Calculated properties

At the r2SCAN+rVV10 level, ilmenite-structured NaTaO₃ (R3̄, cell relaxed at zero pressure) (remark: not checked against measurements; the ilmenite-type cell's phonons weren't tested) shows a mean bond distance around Na of 2.377 Å, an effective number of nearest neighbors around Na of 5.9, a mean bond distance around Ta of 1.978 Å and an effective number of nearest neighbors around Ta of 5.6.

At the r2SCAN+rVV10//rev-vdW-DF2 level, the reaction HCOOH* → HCO* + OH* on Ru(0001) precovered with 1.9 (EtCp) per nm² (surface cell area 1.59 nm²) (remark: the same calculation in rev-vdW-DF2 missed its lab check on clean surfaces' barriers; the clean surface's cell may differ in width) shows a coverage-induced shift of the transition-state energy from its clean-surface value, both relative to the gas phase of 0.09 eV.

According to HSE, interstitial O in C-type Y₂O₃ (charge -1, spin 1/2, about C1 symmetry, nucleus: Y with 6 O at 2.24 to 2.30 Å, 4.21 Å from the atom with the most spin) (remark: this charge is never the stable one; the isotropic part lacks core polarization) has a ⁸⁹Y Fermi contact coupling a_iso of -3.33 MHz and a ⁸⁹Y dipolar hyperfine coupling constant T (A∥ = A_iso + 2T) of -1.34 MHz.

According to a collision-limit estimate on ωB97M-V//PBE0-D3(BJ), the gas-phase reaction HfF4(PH3) → HfF4 + PH3 (remark: not checked against measurements) has a log10 of the upper limit to the high-pressure-limit rate constant (s⁻¹) at 200 °C of 12.1 and a log10 of the upper limit to the high-pressure-limit rate constant (s⁻¹) at 300 °C of 12.9.

According to r2SCAN + T-matrix and Boltzmann transport, Mg in an interstitial position in 4H-SiC (4H phase, defects with charge +2, ignoring phonon scattering by free carriers, mean over crystal directions) (remark: this method missed its lab check on dopants that give free carriers; the defect's scattering is probably a little low) has a lattice heat conductivity for 1 × 10¹⁷ defects per cubic centimetre at 300 K of 428 W/mK, a κL at 300 K with 1 × 10¹⁸ defects/cm³ of 424 W/mK, a κL at 300 K with 1 × 10¹⁹ defects/cm³ of 388 W/mK, a lattice thermal conductivity at 300 K for a defect concentration of 1 × 10²⁰ cm⁻³ of 271 W/mK and a lattice thermal conductivity κL (300 K, 1e21 defects/cm³) of 133 W/mK.

At the CCSD(T)//PBE0-D3(BJ) level, the gas-phase reaction Al(acac)(CH3)2 → Al(CH3C(O)CHC(CH2)O)(CH3) + CH4 (acac: acetylacetonate) (remark: the same calculation in ωB97M-V missed its lab check on main-group barriers) shows a one-step enthalpy of activation, 298 K of 222.4 kJ mol⁻¹.

According to scalar-relativistic r2SCAN, the neon–calcium neutral-atom pair in isolation (lowest-energy state found, zero impact parameter, as a function of c.m. collision energy) (remark: not checked against measurements) has a minimum internuclear distance at a collision energy of 1 eV of 1.955 Å, a minimum internuclear distance at a collision energy of 3 eV of 1.685 Å, a minimum internuclear distance at a collision energy of 10 eV of 1.406 Å, a minimum internuclear distance at a collision energy of 30 eV of 1.134 Å, a minimum internuclear distance at a collision energy of 100 eV of 0.815 Å and a minimum internuclear distance at a collision energy of 300 eV of 0.593 Å.

At the HSE06 ΔSCF level, a Ge atom (bonded to 4 O at 1.73 to 1.78 Å; 4.9 Å into the amorphous GeO2 from the interface) in a stack of nitrided GeO2 on Ge(001) (remark: atoms' shifts narrowly missed their lab check; one small model of the interface; includes this model's interface dipole) shows a germanium 2p binding energy minus its average over the interior of the Ge layer of 2.42 eV.